Computed values

trigonal NiRhAl<sub>4</sub> (space group P3m1) was studied in PET-OMat-S (machine-learned potential) (remark: without LO-TO splitting), where its highest Γ-point phonon frequency equals 367 cm^-1.
orthorhombic Sc<sub>2</sub>VAsO<sub>8</sub> (space group Amm2) ((001) biaxial strain, ε<sub>∥</sub> = +2.25%, ε<sub>⊥</sub> = 0) was studied in HSE06, where its photon energy at which the absorption coefficient reaches 10 μm⁻¹ equals 5.460 eV, its power reflection coefficient at 589 nm equals 9.385 %, its optical constant n at 589 nm equals 1.883, its Im(ñ) at 589 nm equals 0.000, its optical constant n at 193 nm equals 2.036 and its Im(ñ) at 193 nm equals 0.552.